Ni4HoAs2 (space group P42/mnm, #136) / r2SCAN / absolute value of eQV_zz/h at the arsenic nucleus 50.5 MHz / position of the highest-frequency peak in the arsenic NQR spectrum 27.4 MHz
V2Ni2SrO8 (space group R-3, #148) / r2SCAN+U / absolute value of eQV_zz/h at the nickel nucleus 1.17 MHz / position of the highest-frequency peak in the nickel NQR spectrum 0.586 MHz / EFG Vzz (V) -0.20 ×10²¹ V/m² / quadrupole asymmetry parameter for vanadium 0.00 / absolute value of eQV_zz/h at the vanadium nucleus 0.254 MHz / position of the highest-frequency peak in the vanadium NQR spectrum 0.054 MHz
CsRb2Pb2F7 (space group C2/m) / r2SCAN / absolute value of eQV_zz/h at the rubidium nucleus 17.0 MHz / position of the highest-frequency peak in the rubidium NQR spectrum 8.87 MHz / EFG Vzz (Pb) -8.28 ×10²¹ V/m² / quadrupole asymmetry parameter for lead 0.70
MnSn(BO3)2 (space group R-3) / r2SCAN+U / absolute value of eQV_zz/h at the oxygen nucleus 5.10 MHz / position of the highest-frequency peak in the oxygen NQR spectrum 1.42 MHz
TiVMo14 (space group Cmmm) / r2SCAN / absolute value of eQV_zz/h at the vanadium nucleus 0.545 MHz / position of the highest-frequency peak in the vanadium NQR spectrum 0.107 MHz
BaMnCl5 (space group Cc) / r2SCAN+U+rVV10 / absolute value of eQV_zz/h at the manganese nucleus 9.40 MHz / position of the highest-frequency peak in the manganese NQR spectrum 2.59 MHz
In2AuHf (space group P4/mmm, #123) / r2SCAN / absolute value of eQV_zz/h at the indium nucleus 295 MHz / position of the highest-frequency peak in the indium NQR spectrum 49.1 MHz
Ir3NiSr2Ge4 (space group P-4m2, #115) / r2SCAN / absolute value of eQV_zz/h at the nickel nucleus 9.20 MHz / position of the highest-frequency peak in the nickel NQR spectrum 4.60 MHz
Fe3VSc2 (space group P63/mmc, #194) / r2SCAN / absolute value of eQV_zz/h at the vanadium nucleus 7.04 MHz / position of the highest-frequency peak in the vanadium NQR spectrum 1.51 MHz / EFG Vzz (Fe) -4.94 ×10²¹ V/m² / quadrupole asymmetry parameter for iron 0.37
NaCuS2O8 (space group C2/m, #12) / r2SCAN / absolute value of eQV_zz/h at the copper nucleus 6.76 MHz / position of the highest-frequency peak in the copper NQR spectrum 3.44 MHz / EFG Vzz (S) -2.50 ×10²¹ V/m² / quadrupole asymmetry parameter for sulfur 0.07 / absolute value of eQV_zz/h at the sulfur nucleus 4.20 MHz / position of the highest-frequency peak in the sulfur NQR spectrum 2.10 MHz
In2PtSr (space group Cmcm, #63) / r2SCAN / absolute value of eQV_zz/h at the indium nucleus 170 MHz / position of the highest-frequency peak in the indium NQR spectrum 28.2 MHz
CuLaON (space group P4/nmm, #129) / r2SCAN / absolute value of eQV_zz/h at the copper nucleus 16.6 MHz / position of the highest-frequency peak in the copper NQR spectrum 8.30 MHz / EFG Vzz (O) 1.25 ×10²¹ V/m² / quadrupole asymmetry parameter for oxygen 0.00 / absolute value of eQV_zz/h at the oxygen nucleus 0.772 MHz / position of the highest-frequency peak in the oxygen NQR spectrum 0.231 MHz